{"formula": "MnSnSb2", "sg": "#122", "xc": "r2SCAN+rVV10", "enthalpy of formation [eV per atom]": -0.01}
{"formula": "Ca2Mg", "sg": "#70", "xc": "r2SCAN meta-GGA", "enthalpy of formation [eV per atom]": -0.04}